Calculated properties

Crystal, Space group, Method, Remark, Formation enthalpy [eV per atom]
trigonal MoIr, "P-3m1, #164", SCAN, doubtful: it includes the strain energy of another functional's geometry, -0.05
BaSrZrPbO6, Pmmm, MACE-MPA-0 (machine-learned potential), -, -2.58
cubic CrFe2Al, "Fm-3m, #225", DFT-PBEsol, -, -0.20
rhombohedral Hg2SSe, "R-3m, #166", SevenNet-0 (machine-learned potential), -, 0.01
Sc3InGaN5, I4mm, DFT (LDA), doubtful: it includes the strain energy of another functional's geometry, -1.45
Pd2PtNiSi4, Pm, SCAN, doubtful: it includes the strain energy of another functional's geometry, -0.61
defect chalcopyrite ZnIn2Se4, -, r2SCAN+D3(BJ), doubtful: it includes the strain energy of another functional's geometry, -0.73
trigonal Co2PtSi6, "P-3m1, #164", DFT-r2SCAN, doubtful: it includes the strain energy of another functional's geometry, -0.43